Compound & Space group & System & Functional & Remark & Result & measured \\
\hline
Sc2BiO4Br & P4/mmm & (101) surface, 3.6 Å film & PBE & - & ionization energy 5.70 eV & - \\
tetragonal ZnCd2SSe2 & I-4m2, #119 & neutral Se vacancy defect (Vac_Se), 30-atom cell, from the pure elements & PBEsol & doubtful: it includes the strain energy of another functional's geometry & defect formation energy 2.94 eV & - \\
rhombohedral NiAl3 (nickel trialuminide) & R-3m, #166 & (11-20) surface plane, 8.6 Å film & PBE & - & surface energy 1.23 J/m2 & - \\
ilmenite-type cobalt titanate & - & - & r²SCAN & - & energy of formation -2.47 eV/atom & formation enthalpy -1207.5 kJ/mol (trigonal, 298 K) \\